## transition state of nitrogen in-diffusion at the Al–Sc-terminated Al3Sc(111) surface, adsorbed nitrogen at 4.6 atoms per nm² (4 per cell), only the most loosely bound atom going subsurface, between its most favorable sites on the surface and at most 2.15 Å below it
rev-vdW-DF2 results
height of N above the clean surface's top atoms: -1.15 Å
distance from N to the nearest Al: 1.87 Å
distance from N to the nearest Sc: 2.07 Å
distance from N to the nearest other N of the layer: 2.94 Å
Bader charge of N: -2.13 e

## Ir(111) surface with a 1/4 ML (2×2) oxygen overlayer in fcc hollow sites, surface Ir atom (bonded to 9 Ir, and to Cl of the adsorbate; 1.2 Å below the adsorbate-free surface's top heavy atom; one of 2 alike) beside reacted SiH2Cl2 (split into ClHSi (on Ir and O), OH (with O from the slab, with no bond to the surface) and Cl (on Ir)), at a coverage of 0.98/nm²
r2SCAN+rVV10 results
remark: other products may be lower
shortest bond length Ir-Ir: 2.69 Å
longest bond length Ir-Ir: 2.75 Å
bond length Ir-Cl (to the adsorbate): 2.46 Å